crystal, case, theory, remark, reaction energy with each species adsorbed separately [eV]
the reaction Rh(cod)(Cp)* + O* → Rh(cyclo[CCH2CH2CHCHCH2CH2CH])(Cp)* + OH* on Rh(100), "cod: 1,5-cyclooctadiene", r2SCAN+rVV10//rev-vdW-DF2, "this method puts whole depositions too far uphill; an adsorbate's ring lies on the surface, and has nearly left its metal", -2.38